Calculated properties

When a neutral Bi atom on Sb's site in unpassivated clean AlSb(110) surface (1.61 nm² cell) is calculated with r2SCAN+rVV10, the mean length of the Bi atom's bonds to the host (in the top atomic layer) is 2.74 Å, the mean length of the Bi atom's bonds to the host (in the second atomic layer) is 2.73 Å, the mean length of the Bi atom's bonds to the host (in the third atomic layer) is 2.73 Å, the mean length of the Bi atom's bonds to the host (in the fourth atomic layer) is 2.72 Å and the mean length of the Bi atom's bonds to the host (in the sixth atomic layer) is 2.72 Å.